According to r2SCAN, the Co₂Cu₅ (112̄0) surface [R3̄m, #166] (thickness t = 6.2 Å) has a surface energy of 2.04 J/m².

According to r2SCAN, cobalt-site rhenium (12-fold site) in Co₂Al₅ [P6₃/mmc, #194] (1 of 8 replaced) has a lattice constant a of 7.640 Å, a lattice constant c of 7.624 Å, a mean distance from the doped site to its 12 nearest neighbours of 2.651 Å and a change in volume per atom of 2.250 %.

According to BEEF-vdW, La₄In₃ [R3̄, #148] has a density of states within about 0.4 eV of the Fermi level of 1.112 states/eV per atom.

According to HSE06, a neutral Na interstitial in Na3InCl6 [R-3] (30-atom cell) has a calculated widest gap near the Fermi level of 3.151 eV, a calculated gap between filled and empty levels of 1.000 eV, a net spin moment of the cell of 0.987 μB and a largest spin moment on one atom of 0.460 μB.

At the PBEsol level, Au₅BiS₄ [P1̄, #2] shows a volume of 22.2 Å³ per atom.

According to r2SCAN, As substituting for Ge in ScGe [Cmcm] (7.14% As) has a density of states within about 0.4 eV of the Fermi level of 0.457 states/eV per atom.

At the HSE06 level, TaMo₆ [R3̄, #148] shows a calculated band gap of 0.00 eV.

At the GAM level, SrRu₂Ga₅ [C2/m, #12] shows a density of states within about 0.4 eV of the Fermi level of 0.571 states/eV per atom.